Computed values

* Mo3 S2 Se6 V1 (#6), ε_biax = +1.2% in the (001) plane: r2SCAN+D3(BJ) lattice constant a 5.738 Å, lattice constant b 3.308 Å, lattice constant c 12.61 Å, density 6.081 g/cm³, mean distance to the nearest neighbour 2.473 Å, shortest distance from V to its first shell of neighbours 2.469 Å